Calculated properties

When cubic (zinc blende) AlN with 4.17% cation substitution by Mg and 4.17% anion substitution by O (stress-free, Al46Mg2N46O2 SQS supercell, one configuration) is calculated with r2SCAN+rVV10, the effective coordination number of O is 3.8 and the mean bond length of O is 1.925 Å.